DFT results

r²SCAN run on Cu3Pt2 (C2/m), C_i (q = 0), 30-atom cell, Cu-rich finished: defect formation enthalpy ΔHf = 2.23 eV
GGA-PBEsol run on Pt4Si4Ti3Zr (Pm), Mg_Ti (site 1 of 3), 1 in 6 finished: substitution energy = 1.43 eV